Computed values

Crystal, System, Theory, CBM depth below vacuum [eV]
TiS₂, two-dimensional crystal, HSEsol, 5.54